* Y3Ge3Si2 (P-62m): DFT-r2SCAN plasma frequency 3.57 eV, v_F,rms 4.69 ×10⁵ m/s, resistivity–mean free path product (ρλ) 19.8 ×10⁻¹⁶ Ω m², minimum plasma frequency 3.50 eV, plasma frequency along the direction where it is highest 3.69 eV, resistivity scaling figure of merit ρλ for the best axis 17.4 ×10⁻¹⁶ Ω m²
* CaIn2Ge (P4/mmm): DFT-r2SCAN plasma frequency 7.90 eV, v_F,rms 11.6 ×10⁵ m/s, resistivity–mean free path product (ρλ) 9.51 ×10⁻¹⁶ Ω m², minimum plasma frequency 7.58 eV, plasma frequency along the direction where it is highest 8.50 eV, resistivity scaling figure of merit ρλ for the best axis 8.08 ×10⁻¹⁶ Ω m²
* Y4Ni2GaGe4 (C2/m): DFT-r2SCAN plasma frequency 2.59 eV, v_F,rms 3.91 ×10⁵ m/s, resistivity–mean free path product (ρλ) 30.4 ×10⁻¹⁶ Ω m², minimum plasma frequency 2.07 eV, plasma frequency along the direction where it is highest 2.94 eV, resistivity scaling figure of merit ρλ for the best axis 24.5 ×10⁻¹⁶ Ω m²
* FeCoP (P-62m): DFT-r2SCAN plasma frequency 1.78 eV, v_F,rms 2.96 ×10⁵ m/s, resistivity–mean free path product (ρλ) 57.9 ×10⁻¹⁶ Ω m², minimum plasma frequency 1.39 eV, plasma frequency along the direction where it is highest 1.94 eV, resistivity scaling figure of merit ρλ for the best axis 51.2 ×10⁻¹⁶ Ω m²
* BiNbSe (C2/m): DFT-r2SCAN plasma frequency 3.40 eV, v_F,rms 5.55 ×10⁵ m/s, resistivity–mean free path product (ρλ) 24.6 ×10⁻¹⁶ Ω m², minimum plasma frequency 1.96 eV, plasma frequency along the direction where it is highest 4.13 eV, resistivity scaling figure of merit ρλ for the best axis 18.7 ×10⁻¹⁶ Ω m²
* Pt12ZnSn3 (P4/mmm): DFT-r2SCAN plasma frequency 2.21 eV, v_F,rms 2.52 ×10⁵ m/s, resistivity–mean free path product (ρλ) 27.7 ×10⁻¹⁶ Ω m², minimum plasma frequency 1.30 eV, plasma frequency along the direction where it is highest 2.55 eV, resistivity scaling figure of merit ρλ for the best axis 21.7 ×10⁻¹⁶ Ω m²
* HfPdZnIn (F-43m): DFT-r2SCAN plasma frequency 5.31 eV, v_F,rms 7.71 ×10⁵ m/s, resistivity–mean free path product (ρλ) 13.6 ×10⁻¹⁶ Ω m²
* NbPd4Cu (C2/m): DFT-r2SCAN plasma frequency 3.75 eV, v_F,rms 4.08 ×10⁵ m/s, resistivity–mean free path product (ρλ) 15.1 ×10⁻¹⁶ Ω m², minimum plasma frequency 3.39 eV, plasma frequency along the direction where it is highest 3.96 eV, resistivity scaling figure of merit ρλ for the best axis 13.0 ×10⁻¹⁶ Ω m²
* Ca2Cu3P4 (Ibam): DFT-r2SCAN plasma frequency 3.30 eV, v_F,rms 5.90 ×10⁵ m/s, resistivity–mean free path product (ρλ) 28.1 ×10⁻¹⁶ Ω m², minimum plasma frequency 3.03 eV, plasma frequency along the direction where it is highest 3.74 eV, resistivity scaling figure of merit ρλ for the best axis 23.0 ×10⁻¹⁶ Ω m²
* Sr2Ir2In3Sn (Cm): DFT-r2SCAN plasma frequency 3.61 eV, v_F,rms 5.11 ×10⁵ m/s, resistivity–mean free path product (ρλ) 20.2 ×10⁻¹⁶ Ω m², minimum plasma frequency 2.61 eV, plasma frequency along the direction where it is highest 4.19 eV, resistivity scaling figure of merit ρλ for the best axis 15.3 ×10⁻¹⁶ Ω m²
* MgPdP (P21/m): DFT-r2SCAN plasma frequency 3.22 eV, v_F,rms 3.87 ×10⁵ m/s, resistivity–mean free path product (ρλ) 19.4 ×10⁻¹⁶ Ω m², minimum plasma frequency 2.35 eV, plasma frequency along the direction where it is highest 4.40 eV, resistivity scaling figure of merit ρλ for the best axis 10.9 ×10⁻¹⁶ Ω m²
* Ca6Mg2N (Fm-3m): DFT-r2SCAN plasma frequency 3.55 eV, v_F,rms 4.90 ×10⁵ m/s, resistivity–mean free path product (ρλ) 20.5 ×10⁻¹⁶ Ω m², current spin polarisation P -25 %
* Sc8AgGa2 (C2/m): DFT-r2SCAN plasma frequency 1.26 eV, v_F,rms 1.51 ×10⁵ m/s, resistivity–mean free path product (ρλ) 50.2 ×10⁻¹⁶ Ω m², minimum plasma frequency 1.12 eV, plasma frequency along the direction where it is highest 1.48 eV, resistivity scaling figure of merit ρλ for the best axis 37.4 ×10⁻¹⁶ Ω m²
* Ba2ScIrO6 (Fm-3m): DFT-r2SCAN plasma frequency 1.98 eV, v_F,rms 2.61 ×10⁵ m/s, resistivity–mean free path product (ρλ) 35.5 ×10⁻¹⁶ Ω m², current spin polarisation P -100 %
* ordered Zr0.5Ti0.5Te2 (C2/m): r2SCAN+rVV10 plasma frequency 2.16 eV, v_F,rms 4.00 ×10⁵ m/s, resistivity–mean free path product (ρλ) 46.3 ×10⁻¹⁶ Ω m², minimum plasma frequency 1.51 eV, plasma frequency along the direction where it is highest 2.48 eV, resistivity scaling figure of merit ρλ for the best axis 35.5 ×10⁻¹⁶ Ω m²
* Nb14MoIr (P4/mmm): DFT-r2SCAN plasma frequency 6.59 eV, v_F,rms 5.54 ×10⁵ m/s, resistivity–mean free path product (ρλ) 6.87 ×10⁻¹⁶ Ω m², minimum plasma frequency 6.48 eV, plasma frequency along the direction where it is highest 6.64 eV, resistivity scaling figure of merit ρλ for the best axis 6.72 ×10⁻¹⁶ Ω m²
* Ta5GaB2 (I4/mcm): DFT-r2SCAN plasma frequency 3.05 eV, v_F,rms 3.53 ×10⁵ m/s, resistivity–mean free path product (ρλ) 19.8 ×10⁻¹⁶ Ω m², minimum plasma frequency 2.94 eV, plasma frequency along the direction where it is highest 3.10 eV, resistivity scaling figure of merit ρλ for the best axis 19.5 ×10⁻¹⁶ Ω m²
* W3Al4 (I4/mmm): DFT-r2SCAN plasma frequency 3.95 eV, v_F,rms 3.98 ×10⁵ m/s, resistivity–mean free path product (ρλ) 14.0 ×10⁻¹⁶ Ω m², minimum plasma frequency 2.21 eV, plasma frequency along the direction where it is highest 4.57 eV, resistivity scaling figure of merit ρλ for the best axis 10.7 ×10⁻¹⁶ Ω m²
* Pd13P2 (P-1): DFT-r2SCAN plasma frequency 3.14 eV, v_F,rms 3.67 ×10⁵ m/s, resistivity–mean free path product (ρλ) 19.5 ×10⁻¹⁶ Ω m², minimum plasma frequency 2.81 eV, plasma frequency along the direction where it is highest 3.40 eV, resistivity scaling figure of merit ρλ for the best axis 17.0 ×10⁻¹⁶ Ω m²
* TiIrPtGa (I-4m2): DFT-r2SCAN plasma frequency 2.26 eV, v_F,rms 5.25 ×10⁵ m/s, resistivity–mean free path product (ρλ) 52.6 ×10⁻¹⁶ Ω m², minimum plasma frequency 1.58 eV, plasma frequency along the direction where it is highest 3.23 eV, resistivity scaling figure of merit ρλ for the best axis 27.3 ×10⁻¹⁶ Ω m²
* LaPd4In3 (R-3m): DFT-r2SCAN plasma frequency 5.32 eV, v_F,rms 6.70 ×10⁵ m/s, resistivity–mean free path product (ρλ) 12.4 ×10⁻¹⁶ Ω m², minimum plasma frequency 3.85 eV, plasma frequency along the direction where it is highest 5.92 eV, resistivity scaling figure of merit ρλ for the best axis 10.0 ×10⁻¹⁶ Ω m²
* SrAgSnTe3 (P21/m): r2SCAN+rVV10 plasma frequency 1.64 eV, v_F,rms 2.54 ×10⁵ m/s, resistivity–mean free path product (ρλ) 51.8 ×10⁻¹⁶ Ω m², minimum plasma frequency 1.10 eV, plasma frequency along the direction where it is highest 2.21 eV, resistivity scaling figure of merit ρλ for the best axis 29.3 ×10⁻¹⁶ Ω m²
* Y3Sb2As (I4/mmm): r2SCAN+rVV10 plasma frequency 1.87 eV, v_F,rms 5.90 ×10⁵ m/s, resistivity–mean free path product (ρλ) 85.1 ×10⁻¹⁶ Ω m², minimum plasma frequency 1.80 eV, plasma frequency along the direction where it is highest 2.00 eV, resistivity scaling figure of merit ρλ for the best axis 74.6 ×10⁻¹⁶ Ω m²
* Hf2PtAs (P21/m): DFT-r2SCAN plasma frequency 3.26 eV, v_F,rms 4.50 ×10⁵ m/s, resistivity–mean free path product (ρλ) 22.5 ×10⁻¹⁶ Ω m², minimum plasma frequency 2.34 eV, plasma frequency along the direction where it is highest 4.32 eV, resistivity scaling figure of merit ρλ for the best axis 13.4 ×10⁻¹⁶ Ω m²